Computed values

Formula, Symmetry, Case, Method, Result
Ir5Sr2B4, No. 69, "(010) surface, outermost layer half a layer of Sr2Ir, subsurface 2 B", r2SCAN, "Sr surface-atom displacement along the outward normal, referenced to the slab center -0.12 Å; Ir surface-atom displacement along the outward normal, referenced to the slab center -0.17 Å"
MgCs2Cl4, No. 62, "(100) surface, outermost layer Cs, subsurface half a layer of Cl and Cs", r2SCAN+rVV10, "Cs surface-atom displacement along the outward normal, referenced to the slab center -0.02 Å"
ReNaO4, No. 88, "(101) surface, outermost layer Na, subsurface O", r2SCAN, "Na surface-atom displacement along the outward normal, referenced to the slab center -0.37 Å"
Er2Ru3Ge5, Ibam, "(101) surface, ending in Ru over Ge", r2SCAN, "Ru surface-atom displacement along the outward normal, referenced to the slab center -0.30 Å"